DFT (PBE) gives the (010) surface plane of orthorhombic HfO4Ti (P21212) (10.2 Å thin film) a theoretical minimum direct energy gap of 2.892 eV.